At the r2SCAN ΔSCF on r2SCAN+rVV10 geometries level, a Mo atom (in C5MoO5; bonded to 5 C, and to 3 Co of the surface) of the adsorbed product of the step Mo(CO)6 → Mo(CO)5* + CO* on Co(0001) (clean surface) (coverage 1.19 per nm²) (remark: its lab check passed, but had no case like this; its calibration, in a metal, may not carry over; the product may have lower forms; less sure for a transition metal in a compound) shows a Mo 3d5/2 core-level binding energy (CLBE, Fermi-level reference, aligned to one measured peak) of 227.66 eV.
According to RPBE ΔSCF on r2SCAN+rVV10 geometries, a surface Mo atom (bonded to 10 Mo, and to Zn of the adsorbate; level with the adsorbate-free surface's top heavy atom; one of 3 alike) beside reacted ZnMe2 (split into CH3Zn (on Mo) and CH3 (on Mo)) on Mo(110) (clean surface) (coverage 0.89 per nm²) (remark: its lab check passed, but had no case like this; other products may be lower) has a Mo 3d5/2 core-level binding energy (CLBE, Fermi-level reference, aligned to one measured peak) of 227.62 eV and a molybdenum 3d5/2 core-electron binding energy shift (ΔCEBE) from the same level in the substrate of -0.28 eV.